{"formula": "BiTh2N2", "sg": "I4/mmm", "xc": "hybrid DFT (HSE06)", "heat of formation [eV/atom]": -1.63}
{"formula": "CsIr2AsP", "sg": "I4mm", "xc": "DFT (PBE)", "heat of formation [eV/atom]": -0.57}
{"formula": "ThTa8Ru", "sg": "P4/nmm", "case": "spin polarization neglected", "xc": "DFT (r2SCAN)", "heat of formation [eV/atom]": -0.07}
{"formula": "LaCuSb2", "sg": "P4/nmm", "xc": "DFT (r2SCAN)", "heat of formation [eV/atom]": -0.83}